First-principles data

1. the reaction CHCC* → CH* + C2* on Al/Cu-terminated θ-CuAl2(101): r2SCAN+rVV10//rev-vdW-DF2 (remark: the same calculation in rev-vdW-DF2 missed its lab check; the surface itself rearranges) forward barrier Ea,fwd, referenced to the adsorbed reactant 1.37 eV
2. decomposition of surface-bound CH3CH2OH to surface-bound CH3CH2O and H on Ru(0001) with 2.0 coadsorbed CH2CHCHCH2 per nm², slab cell with a surface area of 1.02 nm²: r2SCAN+rVV10//rev-vdW-DF2 (remark: the same calculation in rev-vdW-DF2 missed its lab check on clean surfaces' barriers) forward barrier Ea,fwd, referenced to the adsorbed reactant 0.56 eV, reverse barrier height, Eb,rev, from products at infinite separation on the surface 1.36 eV
3. reaction H2* → 2 H* on Al-terminated γ-TiAl(110) precovered with 10.2 CH3 per nm², slab cell with a surface area of 1.37 nm²: optB88-vdW//rev-vdW-DF2 (remark: the same calculation in rev-vdW-DF2 missed its lab check on clean surfaces' barriers; the surface itself rearranges; the layer rearranges into a lower form than its reference; the layer has a lower arrangement that the search missed; counts from the reactant's rearranged layer; may include a further rebuilding of the surface) forward barrier Ea,fwd, referenced to the adsorbed reactant 1.36 eV, reverse barrier height, Eb,rev, from products at infinite separation on the surface 2.79 eV
4. SiFI3* dissociation to SiFI2* + I* on the CoSi2(110) surface exposing both Co and Si: RPBE//rev-vdW-DF2 (remark: the reactant is unbound in this method, so this means little) forward barrier Ea,fwd, referenced to the adsorbed reactant 0.27 eV
5. the reaction RuCl(CO)* → RuCl* + CO* on Al/Ru-terminated RuAl(110): optB88-vdW//rev-vdW-DF2 (remark: the same calculation in rev-vdW-DF2 missed its lab check; the barrier may be too low, as DFT didn't follow the whole path; an earlier saddle may be higher) forward barrier Ea,fwd, referenced to the adsorbed reactant 0.33 eV
6. CH3NH2* dissociation to CH3NH* + H* on the Ti5Si3(0001) surface exposing both Si and Ti: rev-vdW-DF2 (remark: this method missed its lab check; the program warned about an electronic state) forward barrier Ea,fwd, referenced to the adsorbed reactant 0.68 eV, saddle-point energy with respect to the gaseous reactant -0.74 eV
7. dissociation step *RhO(CH2CHCHCH2) → *RhO + *CH2CHCHCH2 on the (100) facet of Rh: r2SCAN+rVV10//rev-vdW-DF2 (remark: the same calculation in rev-vdW-DF2 missed its lab check) forward barrier Ea,fwd, referenced to the adsorbed reactant 0.41 eV
8. elementary step CHC* + * → C2* + H* on Ir(100): r2SCAN+rVV10//rev-vdW-DF2 (remark: the same calculation in rev-vdW-DF2 missed its lab check) forward barrier Ea,fwd, referenced to the adsorbed reactant 1.37 eV
9. reaction TiCp2* → Ti(Cp)* + (Cp)* on N/Ti-terminated TiN(100): rev-vdW-DF2 (remark: this method missed its lab check; the saddle has no imaginary mode on a rigid slab; DFT didn't follow the whole path) forward barrier Ea,fwd, referenced to the adsorbed reactant 0.57 eV
10. the reaction Ni(iPr-amd)2* → Ni(iPr-amd)* + iPr-amd* on Ni/Si-terminated NiSi(111) precovered with 2.6 H per nm², 1.54 nm² cell, iPr-amd: N,N'-diisopropylacetamidinate: optB88-vdW//rev-vdW-DF2 (remark: the same calculation in rev-vdW-DF2 missed its lab check on clean surfaces' barriers; the layer rearranges into a higher form than its reference, and a lower one may exist) forward barrier Ea,fwd, referenced to the adsorbed reactant 0.08 eV
11. the reaction HCl* → Cl* + H* on Si-terminated PtSi(011) (axes b < a < c) precovered with 10.1 Si per nm², 1.58 nm² cell: RPBE//rev-vdW-DF2 forward barrier Ea,fwd, referenced to the adsorbed reactant 0.15 eV, reverse barrier height, Eb,rev, from products at infinite separation on the surface 1.79 eV, saddle-point energy with respect to the gaseous reactant 0.15 eV, ΔETS relative to the clean surface (gas-phase reference for both) -0.05 eV
12. Si3H8* dissociation into SiH3SiH2SiH2* and H* on the Si-terminated (112) surface of tetragonal MoSi2 with 14.5 preadsorbed F atoms per nm², slab cell with a surface area of 1.24 nm²: RPBE//rev-vdW-DF2 (remark: the surface itself rearranges; the layer rearranges into a lower form than its reference; the layer has a lower arrangement that the search missed; the barrier may be far too high, as the path may not begin at the reactant's lowest pose; counts from the reactant's rearranged layer; the top may be too high, as its layer is in a higher form than the reactant's; may include a further rebuilding of the surface; the reactant is unbound in this method, so this means little) forward barrier Ea,fwd, referenced to the adsorbed reactant 2.18 eV
13. Hf(NH)F3* dissociation to Hf(NH)F2* + F* on the HfN(100) surface exposing both Hf and N: rev-vdW-DF2 (remark: this method missed its lab check) forward barrier Ea,fwd, referenced to the adsorbed reactant 1.38 eV
14. surface reaction CHCHCHCHCCHCH* → CHCHCCHCCHCH* + H* over η2-CuAl(001) (Al/Cu termination, b < c < a setting): optB88-vdW//rev-vdW-DF2 (remark: the same calculation in rev-vdW-DF2 missed its lab check) forward barrier Ea,fwd, referenced to the adsorbed reactant 1.03 eV
15. Al(CH3CH(CH2)CH3)2F* ⟶ Al(CH3CH(CH2)CH3)2* + F* over Al-terminated D023-ZrAl3(110): optB88-vdW//rev-vdW-DF2 (remark: the same calculation in rev-vdW-DF2 missed its lab check) forward barrier Ea,fwd, referenced to the adsorbed reactant 0.42 eV, saddle-point energy with respect to the gaseous reactant -1.41 eV
16. the reaction SiCl4* → SiCl3* + Cl* on Si-terminated TaSi2(10-12) precovered with 6.5 CH3 per nm², 1.53 nm² cell: rev-vdW-DF2 (remark: this method missed its lab check on clean surfaces' barriers; the surface itself rearranges; the barrier may be too low, as DFT didn't follow the whole path) forward barrier Ea,fwd, referenced to the adsorbed reactant 0.74 eV, saddle-point energy with respect to the gaseous reactant 0.38 eV
17. the reaction Sc(Me-amd)Cp2* → Sc(CH3NC(CH3)NCH2)Cp2* + H* on Al/Sc-terminated Al3Sc(111) precovered with 6.9 H per nm², 2.03 nm² cell, Me-amd: N,N'-dimethylacetamidinate: optB88-vdW//rev-vdW-DF2 (remark: the same calculation in rev-vdW-DF2 missed its lab check on clean surfaces' barriers; the search may have missed a lower arrangement of the layer) forward barrier Ea,fwd, referenced to the adsorbed reactant 1.36 eV, saddle-point energy with respect to the gaseous reactant 0.27 eV, ΔETS relative to the clean surface (gas-phase reference for both) 0.37 eV
18. the reaction cyclo[C(C)CHCHCHCH]* → CHCHC(C)CHCH* on Si-terminated HfSi(210) (axes b < c < a): r2SCAN+rVV10//rev-vdW-DF2 (remark: the same calculation in rev-vdW-DF2 missed its lab check) forward barrier Ea,fwd, referenced to the adsorbed reactant 1.39 eV
19. the reaction Ni(CH3CH(CH3)NCHCHNC(CH3)CH3)* → Ni* + CH3CH(CH3)NCHCHNC(CH3)CH3* on Al-terminated Ni2Al3(10-11): RPBE//rev-vdW-DF2 forward barrier Ea,fwd, referenced to the adsorbed reactant 0.60 eV
20. SiH3CH3* → CH3* + SiH3* on Si-terminated Mo3Si(110) with 3.7 N(CH3)2 nm⁻² preadsorbed, slab cell with a surface area of 1.35 nm²: rev-vdW-DF2 (remark: this method missed its lab check on clean surfaces' barriers; the layer rearranges into a higher form than its reference, and a lower one may exist; the search may have missed a lower arrangement of the layer) forward barrier Ea,fwd, referenced to the adsorbed reactant 1.20 eV, reverse barrier height, Eb,rev, from products at infinite separation on the surface 0.46 eV, saddle-point energy with respect to the gaseous reactant 0.16 eV, ΔETS relative to the clean surface (gas-phase reference for both) 0.70 eV
21. cleavage of Si3H8* into SiH3SiHSiH3* + H* on a NiSi2(111) slab terminated by Si and pre-covered by 7.8 CO per nm², slab cell with a surface area of 1.15 nm²: RPBE//rev-vdW-DF2 (remark: the surface itself rearranges; the layer rearranges into a lower form than its reference; an adsorbed state may be short-lived; the layer has a lower arrangement that the search missed; counts from the reactant's rearranged layer; the top may be too high, as its layer is in a higher form than the reactant's; the layer is metastable; the reactant is unbound in this method, so this means little) forward barrier Ea,fwd, referenced to the adsorbed reactant 1.28 eV
22. the reaction SiH2I2* → SiHI2* + H* on Si-terminated NbSi2(10-12) precovered with 7.8 CH3O per nm², 1.53 nm² cell: r2SCAN+rVV10//rev-vdW-DF2 (remark: the same calculation in rev-vdW-DF2 missed its lab check on clean surfaces' barriers; the surface itself rearranges; it may split as it lands; the barrier may be too high, as the path starts above the reactants' lowest state; the layer rearranges into a higher form than its reference, and a lower one may exist; the barrier may be too low, as DFT didn't follow the whole path) forward barrier Ea,fwd, referenced to the adsorbed reactant 1.62 eV
23. reaction NiO(iPr-dad)* → Ni(iPr-dad)* + O* on Ni(111), iPr-dad: 1,4-diisopropyl-1,4-diazabutadiene: RPBE//rev-vdW-DF2 (remark: the saddle has no imaginary mode on a rigid slab) forward barrier Ea,fwd, referenced to the adsorbed reactant 0.29 eV
24. the reaction MoBr4* → MoBr3* + Br* on Mo(110) precovered with 14.3 Al per nm², 1.12 nm² cell: RPBE//rev-vdW-DF2 (remark: it may split as it lands) forward barrier Ea,fwd, referenced to the adsorbed reactant 0.13 eV